Computed values

At the HSE06@PBE level, an ultrathin sheet of Mg<sub>2</sub>H<sub>2</sub>O<sub>3</sub> shows a calculated smallest direct gap of 4.229 eV.
At the LAK level, trigonal WV<sub>3</sub>Se<sub>2</sub>Te<sub>6</sub> in P3m1 shows a D(E) averaged from about 0.4 eV below to about 0.4 eV above E<sub>F</sub> of 0.270 states/eV per atom, a spin polarization near E<sub>F</sub> of 23.63 % and a maximum site-projected spin moment of 1.388 μB.
According to HSE03, rhombohedral ScAl<sub>3</sub>O<sub>6</sub> in R3 (+1.2% uniaxial strain along [0001]) has a calculated bandgap of 6.99 eV.
At the PET-OMat-S (machine-learned potential) level, orthorhombic GdPt<sub>2</sub>AgZn<sub>2</sub> in Imm2 (+2.4% biaxial strain in the (001) plane) shows a strain energy per atom of 9.516 meV atom⁻¹ and a mean in-plane stress σ<sub>∥</sub> (positive = tensile) of 3.267 GPa.
At the PET-OMat-S (machine-learned potential) level, trigonal Sn<sub>2</sub>CSi in P3m1 (+1.2% uniaxial strain along [0001]) shows an average volume per atom of 22.2 A^3/atom.
At the PBEsol level, orthorhombic AuAg<sub>4</sub> in Ccce (on the lattice of AuSn4) (remark: doubtful: a control may not isolate what it is meant to, or may not be quite as described) shows a D(E) averaged from about 0.2 eV below to about 0.2 eV above E<sub>F</sub> of 0.333 states/eV per atom.
According to SevenNet-0 (machine-learned potential), tetragonal KLaRu<sub>2</sub>O<sub>6</sub> in P4/mmm has a c<sub>44</sub> of 51.49 GPa.
According to SevenNet-l3i5 (machine-learned potential), MoMn3O8 in P2/m (+1% biaxial strain in the (001) plane) has a strain energy per atom of 1.157 meV atom⁻¹ and a mean in-plane stress σ<sub>∥</sub> (positive = tensile) of 1.801 GPa.